Calculated properties

| Formula | Space group | Functional | Remark | Highest Γ-point phonon frequency [cm⁻¹] |
|---|---|---|---|---|
| Lu3ZrN4 | Pm-3m | PET-OMAD-S (machine-learned potential) | without LO-TO splitting | 488 |
| K1 N1 O2 | Cm | DFT (PBEsol) | without LO-TO splitting | 1332 |